| Compound | Case | Theory | Remark | Result |
|---|---|---|---|---|
| HF adsorbed on Si-terminated tetragonal MoSi2(112) | - | detailed balance with unit sticking on optB88-vdW//rev-vdW-DF2 | the same calculation in rev-vdW-DF2 missed its lab check on binding energies | desorption rate constant at 200 °C, log10(k/s⁻¹) 11.2; desorption rate constant at 300 °C, log10(k/s⁻¹) 11.5; desorption rate constant at 400 °C, log10(k/s⁻¹) 11.8 |
| hydrolytic cleavage of the Ge–F bond of [GeF4–F]⁻ by aqueous acid (H3O⁺) | 3 additional explicit H₂O, etchant at 1 mol L⁻¹, associative reaction path | B3LYP-D4/C-PCM | this method missed its lab check | Gibbs free energy at 25 °C of the upper point relative to the lower point (points taken from the ωB97M-V barrier) 51.9 kJ mol⁻¹ |
| polar o-Hf0.5Zr0.5O2 with 3.12% of the cations replaced by Mg and 1.56% of the O sites left vacant as compensation | (001) film, ε_xx = ε_yy = +2%, single SQS cell (Zr16Hf15MgO63) | r2SCAN+rVV10 | not checked against measurements | unit-cell parameter a 5.346 Å; lattice constant b 5.139 Å; lattice constant c 5.018 Å |
| O vacancy with 2 N in place of 2 O beside it near the interface of amorphous Al2O3 on amorphous In3GaZn2O8 | in the amorphous Al2O3, 0.4 Å away from interface 1 | HISS | one site in one model; a lower structure may be missing; not checked against measurements | ΔE of passivation exchanging atoms with molecular N2 and O2 (negative means exothermic), E_F = midgap of amorphous In3GaZn2O8 9.91 eV |